Formula  Case  Theory  Remark  Result
interstitial Rh in amorphous In2O3  charge state q = -1, electron chemical potential at midgap, average over the cells' most stable sites  DD-PBE0 on r2SCAN geometries  not checked against measurements; a learned potential made the glass; charge or spin leaves the guest in some cells; an electronic state is unsure  solution energy (against a free Rh atom) -2.33 eV
Sb at the [001] Σ13 (320) symmetric tilt grain boundary in fcc Cu  solute on the Cu site 1.7 Å away from the interface plane, boundary area of 0.69 nm² per solute atom  r2SCAN  this method missed its lab check  segregation energy from a substitutional site in bulk Cu (negative if bound) -0.52 eV
amorphous In-Ga-Zn-O (In:Ga:Zn = 1:1:2)  O atom (bonded to 1 In and 3 Zn; 3.28 Å from the defect) at interstitial H (charge +1; as a hydroxyl; nearest metals Zn at 2.3 Å, Zn at 2.4 Å, Ga at 2.8 Å, Zn at 3.1 Å and Ga at 3.2 Å)  HSE06 on r2SCAN geometries  such values missed their lab check; a learned potential made the glass  quadrupole coupling C_Q of ¹⁷O -2.71 MHz
amorphous In-Ga-Zn oxide (In:Ga:Zn = 2:1:2)  O atom (bonded to 3 In and 1 Zn; 3.21 Å from the defect) (the lower in coupling of 2 such) at an O vacancy with one H 2.2 Å away (charge -1; as H on metal; the missing O was bonded to 2 In and 1 Zn; the metals nearest to the vacant site are Zn at 1.7 Å, In at 2.0 Å, In at 2.4 Å, Zn at 2.9 Å and Ga at 3.5 Å)  LAK on r2SCAN geometries  such values missed their lab check; a learned potential made the glass; metals trap two of the electrons, and in HSE06 such forms are almost never as stable as charge +1; the sign means little, as η is near 1  quadrupole coupling C_Q of ¹⁷O -2.00 MHz